First-principles data

compound	system	method	remark	result
CH3CH(CH3)NCHCNC(CH2)CH3 surface species on a NiSi2(111) slab with silicon termination	-	rev-vdW-DF2	-	net charge of the adsorbed species by Bader analysis -1.72 e; adsorption-induced work function shift Δφ for a surface area of 1.54 nm² per adsorbate -0.80 eV; highest harmonic wavenumber of the adsorbate 3042 cm⁻¹
CCHC* on Ru(10-11)	-	rev-vdW-DF2	-	net charge of the adsorbed species by Bader analysis -1.17 e; adsorption-induced work function shift Δφ for a surface area of 0.93 nm² per adsorbate -0.28 eV; highest harmonic wavenumber of the adsorbate 3012 cm⁻¹
HfI4/β-Mo2N(001) adsorption system, bare surface	molecular adsorption, coverage 0.69 nm⁻²	r2SCAN+rVV10	the surface is metastable, as it has a lower form	net charge of the adsorbed species by Bader partitioning -0.58 e; ΔΦ 0.22 eV
cyclo[C(CH2CH3)(SiH2)CHCHCHCH] adsorbed on Ni-terminated δ-Ni2Si(100) (axes b < a < c)	-	rev-vdW-DF2	-	net charge of the adsorbed species by Bader analysis -0.17 e; adsorption-induced work function shift Δφ for a surface area of 1.05 nm² per adsorbate -0.88 eV; highest harmonic wavenumber of the adsorbate 3048 cm⁻¹
H2O on Si-terminated CoSi2(111) with a preadsorbed SiCl density of 5.4 × 10¹⁴ cm⁻²	1.12 nm² surface supercell	rev-vdW-DF2	-	net charge of the adsorbed species by Bader analysis -0.06 e; Δφ on adsorption -0.26 eV; highest harmonic wavenumber of the adsorbate 3433 cm⁻¹
CH4 adsorbed on the clean Mo(110) surface	molecular adsorption, coverage 0.89 nm⁻²	r2SCAN+rVV10	-	net charge of the adsorbed species by Bader partitioning -0.04 e; ΔΦ -0.33 eV
EtOH adsorbed on fluorinated anatase TiO2(101), with 5.2 terminal F and 5.2 bridging F per nm²	coverage 0.86 per nm², intact	r2SCAN+rVV10	-	net charge of the adsorbed species by Bader partitioning 0.14 e; vacuum level shift upon adsorption -0.95 eV
HCOOH on a Si(100)-(2×1) slab whose dimers each hold one NH2 and one H, with all NH2 on the same side of the row	molecular adsorption, coverage 0.85 nm⁻²	r2SCAN+rVV10	at best metastable, as a reacted form is lower in r2SCAN+rVV10	net charge of the adsorbed species by Bader partitioning -0.09 e; vacuum level shift upon adsorption 0.14 eV
HfCp2Me2 adsorbed on α-cristobalite SiO2(101) with 4.9 single silanols per nm²	coverage 0.61 per nm², intact	r2SCAN+rVV10	-	net charge of the adsorbed species by Bader partitioning 0.03 e; vacuum level shift upon adsorption -0.02 eV
CH2NC(CH3)NC adsorbed on Co(0001)	-	rev-vdW-DF2	-	net charge of the adsorbed species by Bader analysis -0.97 e; adsorption-induced work function shift Δφ for a surface area of 0.85 nm² per adsorbate -0.94 eV; highest harmonic wavenumber of the adsorbate 3064 cm⁻¹
SiHMe3 adsorbed on bare Cu(111)	molecular adsorption, coverage 1.14 nm⁻²	r2SCAN+rVV10	-	net charge of the adsorbed species by Bader partitioning 0.04 e; ΔΦ -1.00 eV
atomic O adsorbed on Ir(111) precovered with 3.1 acac per nm²	1.61 nm² cell, acac: acetylacetonate	rev-vdW-DF2	the layer rearranges into a lower form than its reference; the search may have missed a lower arrangement of the layer	net charge of the adsorbed species by Bader analysis -0.80 e; Δφ on adsorption 0.01 eV; highest harmonic wavenumber of the adsorbate 502 cm⁻¹
RuCp2 adsorbed on hydroxylated bixbyite Y2O3(111), with 3.1 bridging OH per nm²	molecular adsorption, coverage 0.52 nm⁻²	r2SCAN+rVV10	-	net charge of the adsorbed species by Bader partitioning -0.05 e; vacuum level shift upon adsorption -0.21 eV
PF3 adsorbed on Rh(111) with an O precoverage of 6.0 nm⁻²	1.01 nm² surface supercell	rev-vdW-DF2	-	net charge of the adsorbed species by Bader analysis 0.20 e; Δφ on adsorption -0.10 eV; highest harmonic wavenumber of the adsorbate 856 cm⁻¹
Al-terminated γ-TiAl(110) slab with an adsorbed nitrogen atom	-	rev-vdW-DF2	-	net charge of the adsorbed species by Bader analysis -2.01 e; adsorption-induced work function shift Δφ for a surface area of 1.37 nm² per adsorbate -0.05 eV; highest harmonic wavenumber of the adsorbate 525 cm⁻¹
C6H6 adsorbate on a tetragonal MoSi2(112) slab with Si termination and a pre-existing Si adlayer of 16.9 atoms/nm²	1.24 nm² surface supercell	rev-vdW-DF2	the surface itself rearranges; the layer rearranges into a lower form than its reference; the layer has a lower arrangement that the search missed	net charge of the adsorbed species by Bader analysis -1.10 e; Δφ on adsorption -0.56 eV; highest harmonic wavenumber of the adsorbate 3091 cm⁻¹
MgCp2 adsorbed on fluorinated monoclinic HfO2(001), with 7.6 bridging F per nm²	molecular adsorption, coverage 0.95 nm⁻²	r2SCAN+rVV10	partly dissociated, with a bond stretched by over 18%; one of several forms of this termination; the surface is metastable, as it has a lower form	net charge of the adsorbed species by Bader partitioning 0.24 e; vacuum level shift upon adsorption -0.26 eV
SiICH3 surface species on a Mo3Si(110) slab with silicon termination	-	rev-vdW-DF2	-	net charge of the adsorbed species by Bader analysis -0.11 e; adsorption-induced work function shift Δφ for a surface area of 1.35 nm² per adsorbate -0.24 eV; highest harmonic wavenumber of the adsorbate 3038 cm⁻¹
SiHI adsorbed on Ru/Si-terminated CsCl-type RuSi(110)	-	rev-vdW-DF2	-	net charge of the adsorbed species by Bader analysis 0.19 e; adsorption-induced work function shift Δφ for a surface area of 0.97 nm² per adsorbate 0.20 eV; highest harmonic wavenumber of the adsorbate 2077 cm⁻¹
C2H6 on Si0.5Ge0.5(100)-(2×1):Cl, one Cl on every dimer atom	molecular adsorption, coverage 0.82 nm⁻²	r2SCAN+rVV10	one random arrangement of the alloy	net charge of the adsorbed species by Bader partitioning 0.00 e; vacuum level shift upon adsorption -0.01 eV
MoO(OH)Cl2 surface species on a Mo5Si3(110) slab with silicon termination	-	rev-vdW-DF2	a bond is so stretched that an adsorbate may be little more than its pieces; some starts fell apart, so it may be short-lived	net charge of the adsorbed species by Bader analysis -1.91 e; adsorption-induced work function shift Δφ for a surface area of 1.01 nm² per adsorbate 0.36 eV; highest harmonic wavenumber of the adsorbate 3563 cm⁻¹
NH adsorbed on bare RuAl(110)	coverage 1.00 per nm², intact	r2SCAN+rVV10	-	net charge of the adsorbed species by Bader partitioning -1.02 e; ΔΦ -0.23 eV; adsorbate magnetic moment, Hirshfeld spin analysis, magnitude 0.00 Bohr magnetons
PH3 on the rutile SnO2(110) facet, hydroxylated with 4.7 terminal and 4.7 bridging OH per nm²	molecular adsorption, coverage 0.78 nm⁻²	r2SCAN+rVV10	-	net charge of the adsorbed species by Bader partitioning 0.04 e; vacuum level shift upon adsorption -0.13 eV
MgCp2 adsorbed on bare θ-TaN(0001), ending in Ta	molecular adsorption, coverage 1.12 nm⁻²	r2SCAN+rVV10	partly dissociated, with a bond stretched by over 18%; the surface is metastable, as it has a lower form; at best metastable, as a reacted form is lower in r2SCAN+rVV10	net charge of the adsorbed species by Bader partitioning -1.27 e; ΔΦ -1.78 eV